Simulation summary

Compound & Symmetry & Case & Functional & Remark & Result \\
\hline
L12 TiPd3 & Pm-3m & +2.4% biaxial strain in the (111) plane, other dimensions held & LDA & - & elastic strain energy 25.32 meV atom⁻¹; average in-plane stress (tensile positive) 11.21 GPa \\
monoclinic C6H8N2O2 & No. 14 & pressure: 8 GPa & r²SCAN+D3(BJ) & doubtful & shortest N–neighbor distance in the first coordination shell 1.283 Å \\
trigonal Al2 B1 In3 P6 & No. 156 & pressure: 6 GPa & MACE-MPA-0 (machine-learned potential) & - & average volume per atom 20.7 Å³ per atom \\
rhombohedral C3H12AlN & No. 160 & pressure: 3 GPa & r²SCAN+D3(BJ) & - & average volume per atom 7.8 Å³ per atom \\
tetragonal Ag1 Eu1 F1 Te1 & No. 129 & - & PBEsol & - & a 4.216 Å; lattice parameter c 9.463 Å; mass density 8.024 g/cc; mean NN distance 2.683 Å; shortest Te–neighbor distance in the first coordination shell 2.859 Å; longest Te bond length in the first coordination shell 2.859 Å \\
rhombohedral Ag1 I1 Mg2 O6 & No. 146 & ordered R3 structure with 62% unlike-atom pairs & vdW-DF-cx & - & DOS within ~0.4 eV of EF 0.223 states/eV per atom \\
rhombohedral Ag3 Cu3 In2 & No. 166 & - & HLE17 & doubtful: the k-mesh, or the interpolation on it, may be too coarse & DOS within ~0.2 eV of EF 0.302 states/eV per atom \\
rhombohedral Co4 Cu1 Ti3 & No. 166 & - & PET-OMat-S (machine-learned potential) & without LO-TO splitting & highest-frequency Γ mode without LO–TO splitting 288 cm-1 \\
rhombohedral C1 Y5 & No. 166 & uniaxially strained by +2.4% along [1-100] & MACE-MPA-0 (machine-learned potential) & - & elastic strain energy 4.049 meV atom⁻¹; applied uniaxial stress (σ > 0 for tension) 1.932 GPa \\
trigonal sodium titanium disulfide (NaTiS2) & No. 164 & - & PBEsol & - & compression modulus 67 GPa \\
monoclinic Cl6 Ga1 Lu1 & No. 5 & - & DD-r²SCANH & - & computed lowest direct bandgap 6.715 eV; median optical excitation energy 12.28 eV \\
Sr2NbIrO6 & Fm-3m & - & PBEsol & - & computed lowest direct bandgap 1.485 eV \\